{"formula": "ordered In0.5Ga0.5Se", "case": "2D sheet, uniaxial strain of +3.2% parallel to the shortest primitive vector", "xc": "HSE03", "computed smallest direct gap [eV]": 1.879}
{"formula": "Mg3Zn2CdO6", "sg": "P31m", "xc": "DFT (PBEsol)", "cell volume per atom [A^3/atom]": 12.5}